Relaxed structures from a DFT study of the etch step *Mg + *OH + HF(g) + H2O(g) → *Mg-F + H2O(g) + H2O(g) (HF turning OH into H2O, with H2O as the proton's relay) on hydroxylated MgO(111), with 13.1 bridging OH per nm²

They can include metastable forms, forms that only their symmetry keeps from distorting, and reference structures, such as a clean host or a free molecule. Many lattices were held, and may come from another functional. Learned potentials proposed many of the starting structures, and made any amorphous part.

A slab (1 F, 27 H, 36 Mg and 49 O atoms), relaxed in r2SCAN+rVV10 with the first 36 atoms held:
113
Lattice="10.2758 0 0 -5.1379 8.8991 0 0 0 25" pbc="T T F"
H 0.854 1.482 6
H 5.992 1.482 6
H 3.423 2.966 6
H 8.561 2.966 6
H 0.854 4.449 6
H 5.992 4.449 6
H -1.714 5.932 6
H 3.423 5.932 6
H 0.854 7.415 6
H 5.992 7.415 6
H -1.715 8.898 6
H 3.424 8.898 6
O 0.855 1.48 6.954
O 5.993 1.48 6.954
O 3.424 2.963 6.954
O 8.562 2.963 6.954
O 0.855 4.446 6.954
O 5.993 4.446 6.954
O -1.714 5.929 6.954
O 3.424 5.929 6.954
O 0.855 7.412 6.954
O 5.993 7.412 6.954
O -1.714 8.896 6.954
O 3.424 8.896 6.954
Mg 2.567 1.48 8.017
Mg 7.705 1.48 8.017
Mg -0.002 2.963 8.017
Mg 5.136 2.963 8.017
Mg 2.567 4.446 8.017
Mg 7.705 4.446 8.017
Mg -0.002 5.93 8.017
Mg 5.136 5.93 8.017
Mg -2.57 7.413 8.017
Mg 2.567 7.413 8.017
Mg -0.002 8.896 8.017
Mg 5.136 8.896 8.017
O 4.281 1.48 9.234
O 9.417 1.478 9.23
O 1.713 2.962 9.229
O 6.85 2.964 9.235
O -0.86 4.447 9.232
O 4.282 4.446 9.231
O 1.708 5.93 9.233
O 6.849 5.93 9.236
O -0.859 7.412 9.234
O 4.279 7.413 9.232
O -3.426 8.894 9.234
O 1.711 8.897 9.234
Mg 3.426 -0.001 10.446
Mg 0.854 1.479 10.441
Mg 3.427 2.962 10.443
Mg 8.56 2.959 10.441
Mg 0.86 4.444 10.435
Mg 5.991 4.441 10.442
Mg -1.713 5.927 10.436
Mg 3.422 5.931 10.443
Mg 0.855 7.415 10.447
Mg 5.986 7.42 10.437
Mg 3.421 8.897 10.448
Mg 5.994 1.479 10.451
O 0.001 2.96 11.627
O 2.572 4.448 11.64
O 5.134 5.933 11.644
O 2.569 1.477 11.652
O 7.706 1.484 11.657
O 5.14 2.963 11.658
O 7.704 4.452 11.668
O -0.014 5.926 11.657
O -2.566 7.408 11.659
O 2.565 7.413 11.653
O -5.138 8.897 11.653
O -0.004 8.891 11.653
Mg -0.824 4.432 12.835
Mg 6.827 5.962 12.818
Mg 1.705 0.013 12.886
Mg -0.859 1.487 12.87
Mg 4.282 1.472 12.883
Mg 1.722 2.967 12.855
Mg 6.86 2.953 12.893
Mg 4.29 4.448 12.861
Mg 1.718 5.923 12.878
Mg -0.868 7.4 12.863
Mg 4.273 7.422 12.879
Mg 1.702 8.884 12.888
O 8.558 0.005 13.928
O 0.855 1.5 13.93
O 5.992 1.48 13.933
O -1.697 2.992 13.942
O 3.443 2.97 13.927
O 0.868 4.44 13.908
O 6.047 4.476 13.942
O 3.443 5.924 13.926
O -4.278 7.415 13.913
O 0.83 7.393 13.92
O -1.715 8.87 13.925
O -1.727 5.862 14.085
H -2.299 5.196 14.498
H 0.781 4.265 14.846
H 8.558 0.02 14.884
H 6.027 1.452 14.888
H 0.812 1.582 14.882
H -1.482 2.976 14.876
H 3.324 2.971 14.875
H 5.782 4.41 14.859
H 3.329 5.926 14.875
H 0.785 7.287 14.871
H 6.003 7.387 14.867
H -1.692 8.874 14.88
H -0.974 6.135 15.347
O -0.464 6.171 16.259
H -0.277 4.746 16.539
F -0.139 3.763 16.591
H -1.051 6.594 16.893

A slab (1 F, 27 H, 36 Mg and 49 O atoms), relaxed in r2SCAN+rVV10 with the first 36 atoms held:
113
Lattice="10.2758 0 0 -5.1379 8.8991 0 0 0 25" pbc="T T F"
H 0.854 1.482 6
H 5.992 1.482 6
H 3.423 2.966 6
H 8.561 2.966 6
H 0.854 4.449 6
H 5.992 4.449 6
H -1.714 5.932 6
H 3.423 5.932 6
H 0.854 7.415 6
H 5.992 7.415 6
H -1.715 8.898 6
H 3.424 8.898 6
O 0.855 1.48 6.954
O 5.993 1.48 6.954
O 3.424 2.963 6.954
O 8.562 2.963 6.954
O 0.855 4.446 6.954
O 5.993 4.446 6.954
O -1.714 5.929 6.954
O 3.424 5.929 6.954
O 0.855 7.412 6.954
O 5.993 7.412 6.954
O -1.714 8.896 6.954
O 3.424 8.896 6.954
Mg 2.567 1.48 8.017
Mg 7.705 1.48 8.017
Mg -0.002 2.963 8.017
Mg 5.136 2.963 8.017
Mg 2.567 4.446 8.017
Mg 7.705 4.446 8.017
Mg -0.002 5.93 8.017
Mg 5.136 5.93 8.017
Mg -2.57 7.413 8.017
Mg 2.567 7.413 8.017
Mg -0.002 8.896 8.017
Mg 5.136 8.896 8.017
O 4.281 1.48 9.234
O 9.417 1.478 9.231
O 1.713 2.962 9.229
O 6.849 2.964 9.235
O -0.86 4.447 9.232
O 4.282 4.446 9.232
O 1.709 5.93 9.233
O 6.849 5.93 9.235
O -0.859 7.412 9.234
O 4.279 7.413 9.232
O -3.426 8.894 9.234
O 1.711 8.896 9.234
Mg 3.426 0 10.445
Mg 0.854 1.479 10.442
Mg 3.426 2.962 10.444
Mg 8.56 2.958 10.441
Mg 0.861 4.444 10.434
Mg 5.991 4.441 10.442
Mg -1.714 5.927 10.434
Mg 3.421 5.931 10.444
Mg 0.856 7.415 10.446
Mg 5.986 7.42 10.438
Mg 3.421 8.897 10.449
Mg 5.993 1.478 10.451
O 0.001 2.959 11.629
O 2.571 4.447 11.641
O 5.133 5.933 11.645
O 2.569 1.476 11.653
O 7.706 1.483 11.658
O 5.139 2.963 11.659
O 7.704 4.451 11.666
O -0.013 5.927 11.654
O -2.567 7.408 11.657
O 2.564 7.412 11.654
O -0.004 8.892 11.651
O 5.137 8.898 11.654
Mg -0.821 4.433 12.829
Mg 6.826 5.962 12.819
Mg 1.705 0.012 12.886
Mg 4.28 1.471 12.884
Mg 9.416 1.487 12.872
Mg 1.721 2.967 12.858
Mg 6.857 2.953 12.89
Mg 4.288 4.446 12.864
Mg 1.717 5.922 12.883
Mg -0.867 7.399 12.856
Mg 4.272 7.421 12.88
Mg 1.7 8.883 12.888
O 8.557 0.005 13.929
O 0.853 1.498 13.93
O 5.992 1.479 13.933
O -1.699 2.997 13.942
O 3.441 2.967 13.929
O 0.866 4.44 13.909
O 6.043 4.474 13.941
O 3.442 5.924 13.929
O -4.28 7.415 13.915
O 0.828 7.392 13.922
O -1.714 8.865 13.925
O -1.738 5.861 14.069
H -2.273 5.163 14.477
H 8.552 0.002 14.884
H 6.026 1.479 14.888
H 0.831 1.571 14.883
H -1.487 2.968 14.877
H 3.317 2.98 14.876
H 0.763 4.294 14.852
H 5.796 4.439 14.864
H 3.32 5.919 14.877
H 0.763 7.329 14.875
H 6.005 7.394 14.869
H -1.662 8.868 14.878
H -1.057 6.215 15.345
O -0.592 6.314 16.276
F -0.055 3.945 16.618
H -0.273 4.912 16.559
H -1.26 6.65 16.88

A slab (1 F, 27 H, 36 Mg and 49 O atoms), relaxed in r2SCAN+rVV10 with the first 36 atoms held:
113
Lattice="10.2758 0 0 -5.1379 8.8991 0 0 0 25" pbc="T T F"
H 0.854 1.482 6
H 5.992 1.482 6
H 3.423 2.966 6
H 8.561 2.966 6
H 0.854 4.449 6
H 5.992 4.449 6
H -1.714 5.932 6
H 3.423 5.932 6
H 0.854 7.415 6
H 5.992 7.415 6
H -1.715 8.898 6
H 3.424 8.898 6
O 0.855 1.48 6.954
O 5.993 1.48 6.954
O 3.424 2.963 6.954
O 8.562 2.963 6.954
O 0.855 4.446 6.954
O 5.993 4.446 6.954
O -1.714 5.929 6.954
O 3.424 5.929 6.954
O 0.855 7.412 6.954
O 5.993 7.412 6.954
O -1.714 8.896 6.954
O 3.424 8.896 6.954
Mg 2.567 1.48 8.017
Mg 7.705 1.48 8.017
Mg -0.002 2.963 8.017
Mg 5.136 2.963 8.017
Mg 2.567 4.446 8.017
Mg 7.705 4.446 8.017
Mg -0.002 5.93 8.017
Mg 5.136 5.93 8.017
Mg -2.57 7.413 8.017
Mg 2.567 7.413 8.017
Mg -0.002 8.896 8.017
Mg 5.136 8.896 8.017
O 4.279 1.48 9.232
O 9.417 1.48 9.233
O 1.71 2.963 9.232
O 6.85 2.965 9.237
O -0.861 4.445 9.234
O 4.281 4.447 9.234
O 1.712 5.93 9.228
O 6.85 5.926 9.237
O -0.86 7.415 9.23
O 4.281 7.411 9.232
O -3.427 8.896 9.232
O 1.712 8.897 9.232
Mg 3.422 0 10.444
Mg 0.859 1.48 10.44
Mg 5.989 1.48 10.445
Mg 3.423 2.961 10.446
Mg 8.562 2.964 10.437
Mg 0.859 4.447 10.438
Mg -1.716 5.934 10.441
Mg 3.423 5.929 10.444
Mg 0.856 7.412 10.439
Mg 5.993 7.409 10.447
Mg 3.421 8.888 10.436
Mg 5.992 4.446 10.451
O 2.565 4.445 11.647
O 0.001 5.933 11.626
O 2.566 7.413 11.649
O 5.134 8.894 11.644
O 2.565 1.481 11.657
O 7.707 1.485 11.652
O -0.003 2.959 11.654
O 5.138 2.957 11.651
O 7.707 4.441 11.681
O 5.14 5.929 11.659
O -2.576 7.413 11.651
O 0 8.898 11.65
Mg 9.403 1.454 12.817
Mg -0.852 4.468 12.839
Mg -0.864 7.425 12.846
Mg 1.704 0.007 12.868
Mg 4.285 1.485 12.887
Mg 6.869 2.95 12.873
Mg 1.713 2.977 12.885
Mg 4.282 4.447 12.858
Mg -3.423 5.94 12.907
Mg 1.706 5.925 12.867
Mg 4.275 7.407 12.879
Mg 1.702 8.883 12.88
O 3.41 0.008 13.925
O 8.558 0.003 13.913
O 0.809 1.508 13.943
O 6.009 1.488 13.929
O 3.431 2.972 13.933
O 0.837 4.448 13.929
O 6.007 4.427 13.938
O -1.699 5.946 13.931
O 3.423 5.922 13.922
O -4.288 7.428 13.933
O 0.836 7.402 13.928
O -1.661 2.981 14.049
H -0.873 2.761 14.563
H 5.765 4.209 14.837
H -1.292 5.992 14.799
H 8.555 0.036 14.868
H 0.965 1.374 14.877
H 6.065 1.472 14.883
H 3.352 2.982 14.885
H 0.733 4.611 14.871
H 3.374 5.909 14.876
H 0.835 7.332 14.882
H 5.982 7.424 14.888
H -1.659 8.825 14.875
H 8.013 3.697 15.369
H 7.365 5.008 15.73
O 7.796 4.265 16.18
H -1.186 4.826 16.466
F -0.288 5.279 16.503

A slab (1 F, 27 H, 36 Mg and 49 O atoms), relaxed in r2SCAN+rVV10 with the first 36 atoms held:
113
Lattice="10.2758 0 0 -5.1379 8.8991 0 0 0 25" pbc="T T F"
H 0.854 1.482 6
H 5.992 1.482 6
H 3.423 2.966 6
H 8.561 2.966 6
H 0.854 4.449 6
H 5.992 4.449 6
H -1.714 5.932 6
H 3.423 5.932 6
H 0.854 7.415 6
H 5.992 7.415 6
H -1.715 8.898 6
H 3.424 8.898 6
O 0.855 1.48 6.954
O 5.993 1.48 6.954
O 3.424 2.963 6.954
O 8.562 2.963 6.954
O 0.855 4.446 6.954
O 5.993 4.446 6.954
O -1.714 5.929 6.954
O 3.424 5.929 6.954
O 0.855 7.412 6.954
O 5.993 7.412 6.954
O -1.714 8.896 6.954
O 3.424 8.896 6.954
Mg 2.567 1.48 8.017
Mg 7.705 1.48 8.017
Mg -0.002 2.963 8.017
Mg 5.136 2.963 8.017
Mg 2.567 4.446 8.017
Mg 7.705 4.446 8.017
Mg -0.002 5.93 8.017
Mg 5.136 5.93 8.017
Mg -2.57 7.413 8.017
Mg 2.567 7.413 8.017
Mg -0.002 8.896 8.017
Mg 5.136 8.896 8.017
O 4.278 1.48 9.235
O 9.419 1.481 9.235
O 1.711 2.962 9.236
O 6.848 2.962 9.232
O -0.856 4.444 9.232
O 4.28 4.447 9.232
O 1.711 5.931 9.231
O 6.848 5.93 9.229
O -0.858 7.414 9.23
O 4.28 7.415 9.235
O -3.428 8.897 9.235
O 1.71 8.896 9.235
Mg 0.853 1.484 10.439
Mg 5.994 1.481 10.448
Mg 3.426 2.965 10.445
Mg 8.56 2.961 10.446
Mg 5.993 4.445 10.444
Mg 0.856 4.451 10.44
Mg -1.715 5.927 10.437
Mg 3.423 5.929 10.445
Mg 0.854 7.414 10.444
Mg 5.989 7.403 10.434
Mg -1.709 8.896 10.439
Mg 3.42 8.898 10.447
O 2.568 4.449 11.645
O 7.704 4.447 11.638
O -0.003 5.932 11.638
O -2.571 7.409 11.64
O 0 0.003 11.659
O 2.563 1.475 11.668
O 7.71 1.478 11.652
O 0.005 2.954 11.666
O 5.135 2.963 11.653
O 5.135 5.93 11.651
O 2.567 7.415 11.655
O -0.006 8.897 11.658
Mg -3.444 8.866 12.806
Mg 6.853 0.001 12.883
Mg -0.843 1.478 12.885
Mg 4.284 1.484 12.884
Mg 1.711 2.993 12.858
Mg 6.857 2.963 12.868
Mg 4.282 4.447 12.876
Mg -0.866 4.464 12.862
Mg 1.702 5.94 12.866
Mg 6.851 5.923 12.876
Mg -0.871 7.414 12.865
Mg 4.273 7.405 12.879
O 8.575 0.003 13.928
O 5.992 1.483 13.929
O -1.698 2.96 13.913
O 3.409 2.963 13.93
O 5.996 4.441 13.93
O 0.848 4.463 13.915
O -1.723 5.95 13.932
O 3.413 5.927 13.927
O -4.286 7.425 13.911
O 0.833 7.428 13.928
O 3.358 0.035 13.951
O 0.898 1.526 14.086
H 1.699 1.24 14.548
H 8.59 0.026 14.882
H 6.006 1.498 14.883
H 3.436 3.033 14.882
H -1.757 3.074 14.86
H 0.866 4.475 14.871
H 6.092 4.464 14.881
H -1.639 5.734 14.864
H 3.429 5.919 14.882
H 0.84 7.328 14.879
H -4.213 7.416 14.863
H -1.607 8.656 14.85
H 0.387 2.268 15.359
O 0.235 2.703 16.279
H -0.679 3.849 16.449
F -1.297 4.61 16.546
H 0.075 1.988 16.9

A slab (1 F, 27 H, 36 Mg and 49 O atoms), relaxed in r2SCAN+rVV10 with the first 36 atoms held:
113
Lattice="10.2758 0 0 -5.1379 8.8991 0 0 0 25" pbc="T T F"
H 0.854 1.482 6
H 5.992 1.482 6
H 3.423 2.966 6
H 8.561 2.966 6
H 0.854 4.449 6
H 5.992 4.449 6
H -1.714 5.932 6
H 3.423 5.932 6
H 0.854 7.415 6
H 5.992 7.415 6
H -1.715 8.898 6
H 3.424 8.898 6
O 0.855 1.48 6.954
O 5.993 1.48 6.954
O 3.424 2.963 6.954
O 8.562 2.963 6.954
O 0.855 4.446 6.954
O 5.993 4.446 6.954
O -1.714 5.929 6.954
O 3.424 5.929 6.954
O 0.855 7.412 6.954
O 5.993 7.412 6.954
O -1.714 8.896 6.954
O 3.424 8.896 6.954
Mg 2.567 1.48 8.017
Mg 7.705 1.48 8.017
Mg -0.002 2.963 8.017
Mg 5.136 2.963 8.017
Mg 2.567 4.446 8.017
Mg 7.705 4.446 8.017
Mg -0.002 5.93 8.017
Mg 5.136 5.93 8.017
Mg -2.57 7.413 8.017
Mg 2.567 7.413 8.017
Mg -0.002 8.896 8.017
Mg 5.136 8.896 8.017
O 4.279 1.48 9.232
O 9.417 1.479 9.233
O 1.71 2.963 9.232
O 6.85 2.965 9.236
O -0.861 4.445 9.234
O 4.281 4.446 9.234
O 1.713 5.93 9.228
O 6.85 5.927 9.237
O -0.859 7.415 9.23
O 4.281 7.411 9.232
O -3.427 8.896 9.233
O 1.711 8.897 9.232
Mg 3.423 0 10.444
Mg 0.86 1.48 10.439
Mg 5.988 1.48 10.445
Mg 3.424 2.961 10.446
Mg 8.562 2.964 10.436
Mg 0.859 4.447 10.437
Mg -1.717 5.935 10.442
Mg 3.424 5.929 10.444
Mg 0.855 7.413 10.439
Mg 5.993 7.409 10.448
Mg 3.421 8.888 10.436
Mg 5.992 4.446 10.451
O 2.566 4.445 11.647
O 0 5.933 11.625
O 2.566 7.414 11.649
O 5.135 8.893 11.644
O 2.565 1.482 11.657
O 7.707 1.485 11.651
O -0.002 2.959 11.653
O 5.138 2.957 11.65
O 7.705 4.441 11.679
O 5.14 5.928 11.66
O -2.576 7.412 11.652
O 0 8.898 11.651
Mg 9.403 1.452 12.813
Mg -0.851 4.47 12.836
Mg 1.705 0.007 12.868
Mg 4.286 1.484 12.887
Mg 1.714 2.977 12.884
Mg 6.87 2.95 12.869
Mg 4.284 4.448 12.856
Mg -3.425 5.938 12.91
Mg 1.706 5.925 12.867
Mg -0.864 7.423 12.851
Mg 4.274 7.409 12.882
Mg 1.701 8.883 12.88
O 3.411 0.009 13.926
O 8.557 0.005 13.915
O 0.809 1.509 13.941
O 6.011 1.491 13.929
O 3.435 2.973 13.933
O 0.837 4.446 13.929
O 6.009 4.424 13.942
O -1.701 5.943 13.928
O 3.425 5.921 13.923
O -4.288 7.43 13.933
O 0.838 7.402 13.928
O -1.653 2.976 14.045
H -0.848 2.776 14.542
H 5.731 4.179 14.825
H -1.331 5.977 14.812
H 8.549 0.074 14.868
H 0.955 1.362 14.875
H 6.064 1.471 14.884
H 3.335 2.985 14.884
H 0.727 4.614 14.869
H 3.367 5.92 14.876
H 0.828 7.328 14.882
H 5.982 7.409 14.888
H -1.662 8.833 14.877
H 8.021 3.651 15.361
H 7.321 4.924 15.782
O 7.801 4.19 16.194
H -1.197 4.784 16.465
F -0.308 5.257 16.497
